Calculated properties

PBEsol predicts that LaCuZn<sub>2</sub>Si in Imm2 has an electronic density of states near the Fermi level (within about 0.4 eV) of 0.393 states/eV per atom. HSE06 gives ordered PtGeTe<sub>0.5</sub>Se<sub>0.5</sub> in P2<sub>1</sub> (4 + 4 superlattice) a formation energy from the elements of -0.61 eV per atom. r2SCAN-L predicts that Lu<sub>6</sub>Al<sub>2</sub>CO in P4/mmm (1 + 1 superlattice) has an electronic density of states near the Fermi level (within about 0.4 eV) of 0.476 states/eV per atom. r2SCAN gives Cs<sub>2</sub>BiSbS<sub>4</sub> in P3m1 (3 + 3 superlattice) a computed band gap of 0.80 eV. PBEsol gives PdPbSe in Pca2<sub>1</sub> an atomic volume of 21.7 Å^3/atom. r2SCAN predicts that TiIrRhZn in F-43m (remark: doubtful: the average over energy may be far from the value at the Fermi level itself, and can even change the other way) has an electronic density of states near the Fermi level (within about 0.4 eV) of 0.229 states/eV per atom. r2SCAN+D3(BJ) gives ordered ZrSSe<sub>0.75</sub>Te<sub>0.25</sub> in P3m1 a density of 4.806 g cm⁻³, a ⟨d<sub>NN</sub>⟩ of 2.632 Å, a cell length a of 3.745 Å, a lattice constant c of 24.40 Å and an avg. distance from Zr to its 6 NNs of 2.653 Å. mBJ predicts that ScSeF in P4/nmm has a conduction-band effective mass of 0.58 m_0. PBEsol gives KEuO<sub>2</sub> in R-3m a formation energy from the elements of -2.47 eV per atom. r2SCAN gives MnCoFe<sub>2</sub> in P4/mmm (2 + 2 superlattice) a magnetization M of 2.16 μB/atom. HSE06 predicts that ordered KAl<sub>0.5</sub>In<sub>0.5</sub>Sb in Cm (3 + 3 superlattice) has an atomic volume of 34.9 Å^3/atom. MACE-MPA-0 (machine-learned potential) gives tetragonal Mn2CoRhZn4 in P4/mmm (periodic 1/1 multilayer) a formation energy from the elements of -0.13 eV per atom. r2SCAN predicts that NdMnGe in P4/nmm (remark: not the ground state) has a magnetization M of 2.82 μB/atom. r2SCAN gives Zr<sub>2</sub>Ti<sub>2</sub>Mn<sub>3</sub>Rh in P4mm (2 + 2 superlattice) (remark: doubtful) a density of 6.854 g cm⁻³, a ⟨d<sub>NN</sub>⟩ of 2.751 Å, a cell length a of 3.122 Å, a lattice constant c of 13.57 Å, an avg. distance from Ti to its 14 NNs of 2.872 Å and an avg. distance from Zr to its 14 NNs of 3.068 Å. r2SCAN predicts that a two-dimensional (2D) nanosheet of Mn<sub>2</sub>SSe<sub>2</sub> (two layers, parallel, Se over Se) has a magnetization M of 1.60 μB/atom. r2SCAN gives MgCd<sub>2</sub>Al in Cmcm (remark: doubtful: the k-mesh, or the interpolation on it, may be too coarse) an electronic density of states near the Fermi level (within about 0.4 eV) of 0.317 states/eV per atom.